barium molybdate (101) on a lutetium tantalate (010) substrate / r²SCAN+rVV10 with HSE06 band edges / valence offset (film less substrate): -0.39 eV / conduction offset (film less substrate): -0.58 eV